## Ti3TaC4 (space group Pm-3m)
phonons alone in PBEsol, at 300 K results
300 K mean free path of conduction electrons: 10.0 nm